Simulation summary

formula & space group & case & theory & remark & surface energy [J m-2] \\
\hline
monoclinic IrP2 & P21/c, #14 & (010) facet, slab thickness = 8.7 Å & hybrid DFT (HSE06) & doubtful: it includes the strain energy of another functional's geometry & 1.98 \\